1. Au<sub>3</sub>K<sub>3</sub>P<sub>2</sub> in No. 166: r2SCAN+D4 lowest zone-center optical phonon frequency (negative if imaginary) 44.29 cm⁻¹, average ε<sub>∞</sub> 7.636, directionally averaged long-wavelength refractive index 2.763
2. ordered Hg<sub>0.25</sub>Zn<sub>0.5</sub>Cd<sub>0.25</sub>S<sub>0.25</sub>Se<sub>0.75</sub> in No. 8: DFT (r2SCAN) lowest zone-center optical phonon frequency (negative if imaginary) 24.79 cm⁻¹
3. AuNbTi<sub>2</sub> in No. 123, using the Zr<sub>2</sub>NbAu cell parameters: PET-MAD-S 1.6 (machine-learned potential) lowest zone-center optical phonon frequency (negative if imaginary) 71.91 cm⁻¹
4. ordered Ga<sub>0.2</sub>Al<sub>0.8</sub>Sb<sub>0.2</sub>As<sub>0.8</sub> in No. 44, at a pressure of 6 GPa: DFT (PBEsol) lowest zone-center optical phonon frequency (negative if imaginary) 47.28 cm⁻¹
5. V<sub>2</sub>Ti in No. 65: DFT (r2SCAN) lowest zone-center optical phonon frequency (negative if imaginary) 95.27 cm⁻¹
6. FeNi3Al4 in P4/mmm, +2.4% biaxial strain in the (100) plane: EAM (force field) lowest zone-center optical phonon frequency (negative if imaginary) 80.00 cm⁻¹
7. B19 PtTi in No. 51, +1.5% uniaxial strain parallel to [001]: hybrid DFT (HSE06) lowest zone-center optical phonon frequency (negative if imaginary) 72.47 cm⁻¹
8. NaMg2AlS4 in I-42m, +2.4% biaxial strain in the (100) plane, other dimensions held: DFT (r2SCAN) lowest zone-center optical phonon frequency (negative if imaginary) 119.3 cm⁻¹, average ε<sub>∞</sub> 3.705, directionally averaged long-wavelength refractive index 1.925
9. AgCdZr<sub>6</sub> in No. 200: MACE-MPA-0 (machine-learned potential) lowest zone-center optical phonon frequency (negative if imaginary) 86.67 cm⁻¹
10. InAlPdBa in No. 160: DFT (PBEsol) lowest zone-center optical phonon frequency (negative if imaginary) 71.55 cm⁻¹
11. GeF4 in I-43m, at 1 GPa: MACE-MPA-0+D3(BJ) (machine-learned potential) lowest zone-center optical phonon frequency (negative if imaginary) 111.3 cm⁻¹
12. Li2RhSb in F-43m: rev-vdW-DF2 lowest zone-center optical phonon frequency (negative if imaginary) 144.8 cm⁻¹
13. RuBaP in No. 129: DFT (r2SCAN) lowest zone-center optical phonon frequency (negative if imaginary) 60.16 cm⁻¹
14. Rb<sub>2</sub>PBr<sub>5</sub> in No. 107: DFT (PBEsol) lowest zone-center optical phonon frequency (negative if imaginary) 25.04 cm⁻¹, average ε<sub>∞</sub> 3.667, directionally averaged long-wavelength refractive index 1.915, n<sub>e</sub> − n<sub>o</sub> -0.233
15. Cr<sub>2</sub>Ba<sub>3</sub>S<sub>6</sub> in No. 139: PET-OMat-S (machine-learned potential) lowest zone-center optical phonon frequency (negative if imaginary) 40.02 cm⁻¹
16. ordered Hg<sub>0.5</sub>Cd<sub>0.5</sub>C<sub>2</sub>N<sub>2</sub>S<sub>2</sub> in No. 82, using the HgZnC<sub>4</sub>N<sub>4</sub>S<sub>4</sub> cell parameters: DFT (PBEsol) lowest zone-center optical phonon frequency (negative if imaginary) 30.31 cm⁻¹, average ε<sub>∞</sub> 3.477, directionally averaged long-wavelength refractive index 1.865, n<sub>e</sub> − n<sub>o</sub> -0.150; vs experimental value: unstrained Hg0.5Cd0.5C2N2S2 (I-4): refractive index 1.9814 (single crystal, at 589.3 nm, in the basal plane, 293 K)
17. CdO in No. 160: DFT (r2SCAN) lowest zone-center optical phonon frequency (negative if imaginary) 45.03 cm⁻¹
18. GaTa<sub>4</sub>C<sub>2</sub>As in No. 187: DFT (PBEsol) lowest zone-center optical phonon frequency (negative if imaginary) 76.38 cm⁻¹, phonon resistivity ρ<sub>ph</sub> perpendicular to c at T = 300 K 13.22 μΩ cm, phonon resistivity ρ<sub>ph</sub> parallel to c at T = 300 K 60.93 μΩ cm, EPC constant λ 0.348, electron MFP at 300 K 8.600 nm
19. In2Ga2PAs3 in P3m1, at 2 GPa: DFT (r2SCAN) lowest zone-center optical phonon frequency (negative if imaginary) 38.97 cm⁻¹
20. Ge2S3Te in P3m1, on the lattice of Hf2S3Te: r2SCAN+rVV10 lowest zone-center optical phonon frequency (negative if imaginary) 20.16 cm⁻¹
21. Al<sub>3</sub>CoTa<sub>2</sub> in No. 166, +1% [11-20] uniaxial strain, lateral dimensions fixed: EAM (force field) (remark: doubtful: it relaxed to a cell whose proportions differ from the given one's by over 8%) lowest zone-center optical phonon frequency (negative if imaginary) -46.59 cm⁻¹
22. TiSi<sub>2</sub>C<sub>3</sub> in No. 156, +1% biaxial strain parallel to (10-10): DFT (PBEsol) lowest zone-center optical phonon frequency (negative if imaginary) 127.9 cm⁻¹, lattice thermal conductivity at 300 K, averaged over x, y and z 118.4 W m⁻¹ K⁻¹, κ<sub>ph</sub>(300 K) perpendicular to the c axis 150.1 W m⁻¹ K⁻¹, c-axis κ<sub>lat</sub> at 300 K 55.01 W m⁻¹ K⁻¹, isotropic average of the lattice thermal conductivity tensor at 300 K in the absence of isotopic disorder 133.2 W m⁻¹ K⁻¹
23. MgCu2SiSeTe3 in Cm: DFT (r2SCAN) lowest zone-center optical phonon frequency (negative if imaginary) 52.82 cm⁻¹
24. LuTeCl in No. 129: SevenNet-l3i5 (machine-learned potential) lowest zone-center optical phonon frequency (negative if imaginary) 30.23 cm⁻¹